First-principles data

* antiperovskite Na3OCl, Cl interstitial, in the growth that favours it most: r2SCAN with HSE06 band edges defect formation energy E^f for a mid-gap Fermi level 2.22 eV
* SrPd3Al2 (0001) surface (P6/mmm, No. 191), terminated by 3 Pd over SrAl2: DFT (r2SCAN) work function φ 4.43 eV